Simulation summary

According to DFT-r2SCAN, an O atom (bonded to 1 Ga and 2 Zn; 3.33 Å from the defect) at an O vacancy holding two H (charge +2; as one H on metal and a hydroxyl; the missing O was bonded to 2 In and 2 Ga; nearest metals Ga at 1.8 Å, In at 2.0 Å, Ga at 2.4 Å, In at 2.6 Å and In at 3.7 Å) in amorphous InGaZnO4 quenched at 270 K/ps (remark: such values missed their lab check; a learned potential made the glass) has a nuclear quadrupole coupling constant C_Q of ¹⁷O of 5.57 MHz and a quadrupole asymmetry parameter η of 0.59.
At the HSE06 on r²SCAN geometries level, an O atom (bonded to 2 Ga and 1 Zn; 3.07 Å from the defect) at an O vacancy (charge 0; the missing O was bonded to 3 Ga; nearest metals Ga at 1.5 Å, Ga at 1.9 Å, Ga at 2.5 Å, Ga at 3.1 Å and Ga at 3.5 Å) in amorphous gallium-zinc oxide (5:1 Ga:Zn) (remark: such values missed their lab check; a learned potential made the glass) shows a nuclear quadrupole coupling constant C_Q of ¹⁷O of 5.43 MHz.